FeTlCs₂F₆ (Fm-3m), +3.38% [110]/[001] shear strain by LDA => maximum spin magnetic moment on a single atom 4.078 Bohr magnetons, strain-induced change in total energy 0.686 meV per atom, shearing stress 0.364 GPa
ordered Si₀.₅Ge₀.₅ (P6₃/mmc) by LDA => bulk elastic modulus 86 GPa
Sc2In2AlN5 (R3m) by PET-OMAD-S (machine-learned potential) => volume 11.1 Å^3/atom
ordered WS₁.₅Se₀.₅ (Cm) by PBE0@PBE => calculated VBM–CBM gap 1.98 eV
TiZrBa₂O₆ (P4/mmm), +2.4% equibiaxial strain in (001) by r2SCAN+SOC => electron effective mass m* 0.70 m₀
AlAg (P3m1), at the lattice parameters of CoAl by PBEsol => electronic density of states near the Fermi level (within about 0.2 eV) 0.233 states/eV per atom, mean Fermi speed 7.360 10⁵ m/s, intraband plasma frequency ωp (isotropic average) 6.565 eV, Drude ħω_p (ab-plane component) 6.498 eV, Drude ħω_p (c-axis component) 6.698 eV, orientationally averaged ρλ figure of merit 11.39 10⁻¹⁶ Ω m²
ordered Sn₀.₁₂₅Si₀.₈₇₅ (P-4m2) by PET-OMat-S (machine-learned potential) => shear modulus (VRH average) 49.41 GPa, modulus of elasticity (Hill average) 122.1 GPa, elastic constant C11 149.4 GPa, elastic constant C12 28.01 GPa, elastic constant C13 52.53 GPa, elastic constant C33 128.0 GPa
AuHf₂ (I4/mmm), -0.75% equibiaxial strain in (001) by PBE => calculated VBM–CBM gap 0.00 eV